Calculated properties

At the LDA level, the (100) facet of rutile germanium dioxide (6.6 Å thick) shows an ionisation energy of 8.78 eV. At the PBEsol level, the (001) facet of monoclinic hafnium oxide (P2₁/c) (10.3 Å thick) shows an ionisation energy of 7.12 eV. According to PBEsol, the (010) facet of Li₂GaAlO₄ (C2/m) (4.3 Å thick) has an ionisation energy of 5.37 eV. According to PBE, the (11-20) surface of YSc2AlN4 (R3m) (7.9 Å film) has an ionisation energy of 3.15 eV.